Simulation summary

crystal, space group, system, theory, remark, result
Ga₃HfIr₂Ru₂, #122, -, r2SCAN+rVV10, -, volume 14.3 Å³/atom
B₂HgS₂, #164, -, DFT (r2SCAN), -, net moment 0.00 μB/atom
YSc3, Cmcm, -, DFT-PBEsol, -, density 3.66 g/cm³; energy above competing phases 23 meV/atom; states at Fermi level 1.82 per eV per atom
MoB2S4, P-6m2, -, r2SCAN+rVV10, -, shear modulus 45 GPa; Young's modulus 108 GPa
C₃Cl₇FHf₄V₃, #156, -, DFT (r2SCAN), -, volume 17.9 Å³/atom
Al₃Ga₂Zn, #164, -, DFT-PBEsol, -, shear modulus 24 GPa; Young's modulus 65 GPa
AlRhSi₆, #148, (02-21)-oriented surface, DFT (r2SCAN), -, surface energy 1.18 J/m2
MgNa₂Si, #216, -, HSE06+D3, -, net moment 0.00 μB/atom
La3Th2As5, I4/mmm, spin-orbit: if heavy, "the Boltzmann equation for a metal (on r2SCAN's electron-phonon coupling, with PBEsol's spin-orbit correction)", -, "phonon-limited resistivity at 300 K in r2SCAN, with any correction for spin-orbit coupling 23.01 μΩ cm; phonon-limited resistivity at 300 K along the best direction in r2SCAN, with any correction for spin-orbit coupling 21.70 μΩ cm; ratio of the highest to the lowest resistivity by direction in r2SCAN, with any correction for spin-orbit coupling 1.21; mean free path of electrons at 300 K in r2SCAN, with any correction for spin-orbit coupling 10.7 nm; Drude lifetime of the electrons at 300 K 15.7 fs; resistivity at 300 K of a square wire 8 nm wide in r2SCAN, with any correction for spin-orbit coupling 46.2 μΩ cm"
AlAs₈In₇, #216, -, DD-RSH-CAM with spin-orbit coupling, -, calculated band gap 0.67 eV
B₄C₃W₅, #187, (10-11)-oriented surface, DFT (r2SCAN), -, surface energy 3.87 J/m2
MoHS, R3m, -, DFT (r2SCAN), -, volume 14.7 Å³/atom
H₄K₂Pt, #123, -, hybrid DFT (HSE06), -, calculated band gap 2.30 eV
pyrochlore Bi₂O₇Sn₂, -, (331)-oriented surface, DFT (r2SCAN), may be polar, surface energy 1.07 J/m2
AgBe₃Cu₄, #123, -, DFT (r2SCAN), -, calculated band gap 0.00 eV
AuGa₂NaS₄, #8, -, r2SCANh, -, static permittivity 7.6
AlAsO4, P3221, -, DFT (r2SCAN), -, calculated least direct gap 5.08 eV
AcLa₂O₇Rh, #63, -, hybrid DFT (HSE06), -, calculated least direct gap 1.21 eV
K4ZnMnV4O14, P-4, -, r2SCAN+U, the magnetic order is undecided, net moment 0.21 μB/atom
Mo₃N₄Ti, #42, -, hybrid DFT (HSE06), -, calculated band gap 0.00 eV
Ti2Nb, P6/mmm, (0001) surface, DFT (r2SCAN), -, surface energy 2.18 J/m2
Os₅ScZr₄, #12, (010)-oriented surface, DFT (r2SCAN), -, work function 4.34 eV
Bi₄S, #166, -, DFT (r2SCAN), -, density 9.59 g/cm³; energy above competing phases 285 meV/atom; cohesive energy 2.27 eV/atom; states at Fermi level 0.46 per eV per atom
Li2Ga3N3H2, R3m, -, hybrid DFT (HSE06), -, calculated band gap 3.48 eV